Simulation summary

DFT (r2SCAN) run on a-GaZnO (Ga:Zn = 1:1), O atom (bonded to 2 Ga and 1 Zn; 2.82 Å from the defect) at interstitial H (charge +1; as a hydroxyl; nearest metals Ga at 2.4 Å, Zn at 2.6 Å, Zn at 2.9 Å, Ga at 3.2 Å and Zn at 3.2 Å) (remark: not checked against measurements; a learned potential made the glass; includes a lasting rearrangement of the glass; without the cell's charged background, about 0.2 eV higher per unit of positive charge; with the core hole its sign may differ) finished: initial-state contribution to the O 1s binding energy shift from the average over O atoms in the defect-free film = 0.41 eV, O 1s BE shift (initial state only, same atom, defective minus pristine) = -0.02 eV
DFT (r2SCAN) run on a-InGaO (In:Ga = 2:1), O atom (bonded to 3 In and 1 Ga; 2.91 Å from the defect) at interstitial H (charge -1; as H on metal; nearest metals Ga at 1.7 Å, In at 1.9 Å, Ga at 3.0 Å, In at 3.2 Å and In at 3.4 Å) (remark: not checked against measurements; a learned potential made the glass; the structure isn't a minimum in HSE06; usually not the lowest form at this charge; without the cell's charged background, about 0.2 eV higher per unit of positive charge; with the core hole its sign may differ) finished: initial-state contribution to the O 1s binding energy shift from the average over O atoms in the defect-free film = 0.19 eV, O 1s BE shift (initial state only, same atom, defective minus pristine) = -0.17 eV
DFT (r2SCAN) run on amorphous In-Ga-Zn-O (In:Ga:Zn = 2:1:1), O atom (bonded to 2 In and 1 Ga; 3.75 Å from the defect) at an O vacancy holding one H (charge -1; as H on metal; the missing O was bonded to 2 In and 1 Ga; nearest metals In at 2.0 Å, In at 2.1 Å, Ga at 2.1 Å, Zn at 2.7 Å and Zn at 3.2 Å) (remark: not checked against measurements; a learned potential made the glass; it may ionize in a larger cell; metals trap two of the electrons, and in HSE06 such forms are almost never as stable as charge +1; without the cell's charged background, about 0.2 eV higher per unit of positive charge; with the core hole its sign may differ) finished: initial-state contribution to the O 1s binding energy shift from the average over O atoms in the defect-free film = 0.25 eV, O 1s BE shift (initial state only, same atom, defective minus pristine) = 0.09 eV
DFT (r2SCAN) run on amorphous In-Ga-Zn-O (In:Ga:Zn = 3:2:1), O atom (bonded to 2 In and 1 Ga; 3.00 Å from the defect) at interstitial H (charge -1; as a hydroxyl; nearest metals In at 2.6 Å, Zn at 2.6 Å, In at 2.7 Å, Ga at 2.8 Å and Ga at 3.0 Å) (remark: not checked against measurements; a learned potential made the glass; it may ionize in a larger cell; metals trap two of the electrons, and in HSE06 such forms are almost never as stable as charge +1; without the cell's charged background, about 0.2 eV higher per unit of positive charge; with the core hole its sign may differ) finished: initial-state contribution to the O 1s binding energy shift from the average over O atoms in the defect-free film = -0.41 eV, O 1s BE shift (initial state only, same atom, defective minus pristine) = 0.06 eV
DFT (r2SCAN) run on amorphous Ga-Zn oxide (Ga:Zn = 5:1), O atom (neighbours Ga at 1.80 Å (which has 4 O), Ga at 1.83 Å (4 O); 2.47 Å from the defect) at interstitial H (charge -1; as H on metal; nearest metals Ga at 1.6 Å, Ga at 1.6 Å, Ga at 2.9 Å, Ga at 3.0 Å and Ga at 3.3 Å) (remark: not checked against measurements; a learned potential made the glass; usually not the lowest form at this charge; without the cell's charged background, about 0.2 eV higher per unit of positive charge; with the core hole its sign may differ) finished: initial-state contribution to the O 1s binding energy shift from the average over O atoms in the defect-free film = -1.28 eV, O 1s BE shift (initial state only, same atom, defective minus pristine) = -0.93 eV
DFT (r2SCAN) run on amorphous In-Ga-Zn-O (In:Ga:Zn = 3:1:2), O atom (bonded to 3 In and 1 Zn; to 2 In and 1 Zn without the defect; 2.74 Å from the defect) at interstitial H (charge +1; as a hydroxyl; nearest metals Zn at 2.5 Å, In at 2.5 Å, In at 2.8 Å, In at 2.9 Å and Ga at 2.9 Å) (remark: not checked against measurements; a learned potential made the glass; without the cell's charged background, about 0.2 eV higher per unit of positive charge; with the core hole its sign may differ) finished: initial-state contribution to the O 1s binding energy shift from the average over O atoms in the defect-free film = 0.12 eV, O 1s BE shift (initial state only, same atom, defective minus pristine) = 0.07 eV
DFT (r2SCAN) run on amorphous In-Ga-Zn-O (In:Ga:Zn = 4:1:1), O atom (bonded to 3 In and 1 Zn; 3.57 Å from the defect) at an O vacancy holding one H (charge +1; as H on metal; the missing O was bonded to 2 In and 1 Ga; nearest metals Ga at 1.7 Å, In at 2.4 Å, In at 2.6 Å, In at 3.3 Å and In at 3.6 Å) (remark: not checked against measurements; a learned potential made the glass; without the cell's charged background, about 0.2 eV higher per unit of positive charge; with the core hole its sign may differ) finished: initial-state contribution to the O 1s binding energy shift from the average over O atoms in the defect-free film = 0.11 eV, O 1s BE shift (initial state only, same atom, defective minus pristine) = -0.04 eV
DFT (r2SCAN) run on a-InZnO (In:Zn = 1:2), O atom (bonded to 4 In; 3.79 Å from the defect) at interstitial H (charge +1; as a hydroxyl; nearest metals Zn at 2.2 Å, In at 2.5 Å, In at 2.7 Å, Zn at 2.8 Å and Zn at 2.9 Å) (remark: not checked against measurements; a learned potential made the glass; without the cell's charged background, about 0.2 eV higher per unit of positive charge; with the core hole its sign may differ) finished: initial-state contribution to the O 1s binding energy shift from the average over O atoms in the defect-free film = 0.54 eV, O 1s BE shift (initial state only, same atom, defective minus pristine) = 0.35 eV
DFT (r2SCAN) run on amorphous In-Zn oxide (In:Zn = 2:1), O atom (bonded to 4 In; 3.10 Å from the defect) at an O vacancy (charge +2; the missing O was bonded to 2 In and 2 Zn; nearest metals Zn at 2.0 Å, In at 2.2 Å, Zn at 2.3 Å, In at 2.4 Å and In at 3.6 Å) (remark: not checked against measurements; a learned potential made the glass; includes a lasting rearrangement of the glass; without the cell's charged background, about 0.2 eV higher per unit of positive charge; with the core hole its sign may differ) finished: initial-state contribution to the O 1s binding energy shift from the average over O atoms in the defect-free film = -0.34 eV, O 1s BE shift (initial state only, same atom, defective minus pristine) = -0.11 eV
DFT (r2SCAN) run on a-InGaO (In:Ga = 1:5), O atom (bonded to 1 In and 2 Ga; 3.67 Å from the defect) at interstitial H (charge -1; as a hydroxyl; nearest metals Ga at 2.3 Å, Ga at 2.7 Å, Ga at 2.7 Å, Ga at 2.7 Å and In at 2.8 Å) (remark: not checked against measurements; a learned potential made the glass; metals trap two of the electrons, and in HSE06 such forms are almost never as stable as charge +1; includes a lasting rearrangement of the glass; without the cell's charged background, about 0.2 eV higher per unit of positive charge; with the core hole its sign may differ) finished: initial-state contribution to the O 1s binding energy shift from the average over O atoms in the defect-free film = -0.56 eV, O 1s BE shift (initial state only, same atom, defective minus pristine) = 0.08 eV
DFT (r2SCAN) run on amorphous In-Ga-Zn-O (In:Ga:Zn = 2:1:3), O atom (bonded to 2 In and 1 Zn; 3.79 Å from the defect) at two interstitial H from a split H2 (charge 0; as one H on metal and a hydroxyl; the metals nearest to either H are Zn at 1.7 Å, Zn at 1.8 Å, Zn at 2.2 Å, In at 2.6 Å and In at 2.8 Å) (remark: not checked against measurements; a learned potential made the glass; with the core hole its sign may differ) finished: initial-state contribution to the O 1s binding energy shift from the average over O atoms in the defect-free film = -0.72 eV, O 1s BE shift (initial state only, same atom, defective minus pristine) = 0.14 eV
DFT (r2SCAN) run on amorphous In-Ga-Zn oxide (In:Ga:Zn = 1:1:2), O atom (bonded to 1 In, 1 Ga and 1 Zn; 3.25 Å from the defect) at an O vacancy holding two H (charge +2; as one H on metal and a hydroxyl; the missing O was bonded to 1 In, 1 Ga and 2 Zn; nearest metals Zn at 2.0 Å, Zn at 2.0 Å, In at 2.2 Å, Ga at 2.4 Å and Zn at 3.4 Å) (remark: not checked against measurements; a learned potential made the glass; without the cell's charged background, about 0.2 eV higher per unit of positive charge; with the core hole its sign may differ) finished: initial-state contribution to the O 1s binding energy shift from the average over O atoms in the defect-free film = -0.12 eV, O 1s BE shift (initial state only, same atom, defective minus pristine) = 0.04 eV